Computed values

formula; space group; system; method; remark; result
tetragonal FeCo3Ga2; No. 123; (1 1 0) facet, 8.0 Å film; DFT (PBEsol); -; work function 5.0 eV
Ir2RhAl4; P2/m; -; PET-MAD-S 1.6 (machine-learned potential); -; "shear modulus (Hill average) 74.55 GPa; Young's modulus (Hill average) 194.8 GPa; highest zone-centre vibration of the computed cell 392.2 cm⁻¹; energy of mixing from Ir3Al4 and Rh3Al4 in the R-3m structure 6.175 meV/atom; Poisson's ratio (Hill average) 0.306; longitudinal speed of sound in a polycrystal 5.284 km/s"
monoclinic CuHgInTe3; No. 8; (0 1 0) facet, 6.7 Å film; HSE06 hybrid DFT; -; calculated band gap 1.5 eV
InPd4Sb3; -; (010) film, about 11 Å thick (on the ordered crystal's own axes), with As for the outermost Sb; mBEEF; -; calculated band gap 0.0 eV
orthorhombic Ga2GeO5; No. 58; -; HSE06+BSE; -; "reflectance at 589 nm 9.414 %; refractive index at 589 nm 1.885"
monoclinic W2ReS3Se3; No. 8; isolated sheet, 2 layers; DFT-LDA; doubtful; work function 4.0 eV
tetragonal Pd5InSb; No. 123; Pd-site Co (12-fold site), 1 in 20; DFT (PBEsol); -; substitution energy 1.6 eV
Ti3Nb2W2N7; P3m1; Pb substituting for W (site 2 of 2), 12.5% Pb; r2SCAN+SOC; -; density of states within about 0.4 eV of the Fermi level 0.382 states/eV per atom
trigonal RbMgRhCl6; No. 149; (11-20) facet, 12.5 Å film; HISS; doubtful: it includes the strain energy of another functional's geometry; surface energy 0.3 J/m²
Pb4Sn3S4Se3; Cm; Sb substituting for S (site 3 of 4), 1 in 12; HSE06 hybrid DFT; doubtful: it includes the strain energy of another functional's geometry; substitution energy 1.6 eV
tetragonal MoRu3Al2; No. 123; (1 1 0) facet, 8.4 Å film; r2SCAN meta-GGA; -; calculated band gap 0.0 eV
rhombohedral lead metastannate (PbSnO3); No. 167; (11-20) facet, 11.6 Å film; r2SCAN+rVV10; -; surface energy 1.5 J/m²
tetragonal IrAuSn4; No. 123; (1 0 1) facet, 3.8 Å film; HSE06 hybrid DFT; -; calculated band gap 0.0 eV
tetragonal Ti6CBi2; No. 139; (1 0 1) facet, 9.7 Å film; DFT (PBEsol); -; density of states within about 0.2 eV of the Fermi level 1.239 states/eV per atom
monoclinic Sn3GeS4Se4; No. 6; isolated sheet, 2 layers; r2SCAN+D3(BJ); -; ionization potential 6.2 eV
monoclinic ZrTi2Nb6; No. 12; -; r2SCAN meta-GGA; -; density of states within about 0.2 eV of the Fermi level 1.556 states/eV per atom